We ran r2SCAN+rVV10 on TlCeAgS3 (Cmcm) and found that its energy offset between the first and second valence bands is 0.07 eV.
When Ba2Ti6O11N2 (C2/m) is calculated with DFT (r2SCAN), the energy offset between the first and second valence bands is 0.59 eV.
When C20H26N4NiO8 (P-1) is calculated with r2SCAN+rVV10, the energy offset between the first and second valence bands is 0.34 eV.
We ran r2SCAN+rVV10 on C17H17FO2 (P-1) and found that its energy offset between the first and second valence bands is 0.20 eV.
We ran DFT (r2SCAN) on Rb3HSe2O8 (C2/m) and found that its energy offset between the first and second valence bands is 0.01 eV.
We ran r2SCAN+rVV10 on CaAsSe3 (P21/c) and found that its energy offset between the first and second valence bands is 0.00 eV.
When SrAgPaS4 (Imma) is calculated with r2SCAN+rVV10, the energy offset between the first and second valence bands is 0.54 eV.
When TlLuS2 (R-3m) is calculated with DFT (r2SCAN), the energy offset between the first and second valence bands is 0.90 eV.
When Cs2GeOSeS (C2/m) is calculated with r2SCAN+rVV10, the energy offset between the first and second valence bands is 0.03 eV.
When RbLiHo2O4 (Cmcm) is calculated with DFT (r2SCAN), the energy offset between the first and second valence bands is 0.00 eV.
We ran DFT (r2SCAN) on Na4CdH6 (Cc) and found that its energy offset between the first and second valence bands is 0.00 eV.
We ran DFT (r2SCAN) on SrO2 (Immm) and found that its energy offset between the first and second valence bands is 0.42 eV.
We ran DFT (r2SCAN) on Ba6Ge2O (P21/c) and found that its energy offset between the first and second valence bands is 0.00 eV.
We ran r2SCAN+rVV10 on Ca4Te3Br2 (C2/m) and found that its energy offset between the first and second valence bands is 0.01 eV.
When SrSnS2 (P21/c) is calculated with r2SCAN+rVV10, the energy offset between the first and second valence bands is 0.16 eV.
When Ag2SiSe3 (Cc) is calculated with r2SCAN+rVV10, the energy offset between the first and second valence bands is 0.15 eV.
When kesterite Ag2ZnSnTe4 is calculated with r2SCAN+rVV10, the energy offset between the first and second valence bands is 0.03 eV.
We ran DFT (r2SCAN) on Ag3IrF6 (P21/c) and found that its energy offset between the first and second valence bands is 0.00 eV.
When RbMgBrCl2 (P4/mmm) is calculated with r2SCAN+rVV10, the energy offset between the first and second valence bands is 0.00 eV.
When OsGa3 (P42/mnm) is calculated with DFT (r2SCAN), the energy offset between the first and second valence bands is 0.00 eV.
When C15H17AgN2O2S (P-1) is calculated with r2SCAN+rVV10, the energy offset between the first and second valence bands is 0.21 eV.
When Nd2MoO4(SeO3)2 (P-1) is calculated with DFT (r2SCAN), the energy offset between the first and second valence bands is 0.00 eV.
When Pb2TiF8 (C2/m) is calculated with DFT (r2SCAN), the energy offset between the first and second valence bands is 0.32 eV.
We ran r2SCAN+rVV10 on K2PmScSe4 (P2/m) and found that its energy offset between the first and second valence bands is 0.00 eV.
We ran r2SCAN+rVV10 on Sb(N3)3 (P-1) and found that its energy offset between the first and second valence bands is 0.75 eV.
We ran DFT (r2SCAN) on NaAg3TiS4 (P-43m) and found that its energy offset between the first and second valence bands is 0.00 eV.
When LuAcS3 (Cmcm) is calculated with DFT (r2SCAN), the energy offset between the first and second valence bands is 0.16 eV.
When Ti(SO4)2 (R3) is calculated with DFT (r2SCAN), the energy offset between the first and second valence bands is 0.00 eV.
We ran r2SCAN+rVV10 on C12H16F4O4 (P-1) and found that its energy offset between the first and second valence bands is 0.19 eV.
We ran r2SCAN+rVV10 on C3H5CdNO2S (P212121) and found that its energy offset between the first and second valence bands is 0.00 eV.
When Na2LuMoO4(PO4) (Ibca) is calculated with DFT (r2SCAN), the energy offset between the first and second valence bands is 0.00 eV.
When TlLaIn2Cl6 (R3) is calculated with r2SCAN+rVV10, the energy offset between the first and second valence bands is 0.25 eV.